Simulation summary

PBEsol+DMFT at 600 K predicts that CuO (Cccm) (double counting: following, kelvin: 600) has a share of the density of states projected onto magnetic ions at the poorer gap edge in dynamical mean-field theory (0 if there is no gap or a wide band sets it) of 43 %.
r2SCAN+U predicts that LiFe4PdO8 (C2/m) has a ΔEf of -1.55 eV atom⁻¹.
r²SCAN gives NaH (F-43m) a ΔEf of -0.22 eV atom⁻¹. Measurements on NaH (rock-salt, Fm-3m) find a formation enthalpy of -56.3 kJ/mol (298 K).
HSE gives NiB2O4 (C2/c) a calculated minimum direct energy gap of 5.45 eV.
LAK gives LiCaP (P4/nmm) a ΔEf of -1.13 eV atom⁻¹.
PBEsol+U+V (U and V by linear response) predicts that Ca2TiReO6 (P2_1/c) (element: Re) has a maximum local magnetic moment (PBEsol+U+V) of 1.36 μ_B.
r²SCAN gives Sc4Os2TlGa (I4/mmm) a crystallographic density Dx of 9.27 g cm⁻³, an E_coh per atom of 5.21 eV atom⁻¹ and a DOS(EF) of 0.30 per eV per atom.
r2SCAN+rVV10 predicts that RbAlGe2O6 (P1) has an atomic volume of 16.1 Å3/atom.